Computed values

O7 Ta2 Ti1 [Cm] | r²SCAN with independent particles and HSE06's gap, at 589 nm | birefringence at 589 nm, if that lies below the direct gap: 0.056 | refractive index at 589 nm, if that lies below the direct gap: 2.17
Li5 Pt3 Sb4 [P-43m] | r²SCAN, from the optical spectrum | plasma energy of the free electrons: 3.99 eV
Al2 Th1 [P6/mmm] | GGA-PBEsol | resistivity at 300 K of a square wire 8 nm wide: 59.5 μΩ cm
Rb2Mo3O10 [C2/c] | HSE | calculated least direct gap: 4.96 eV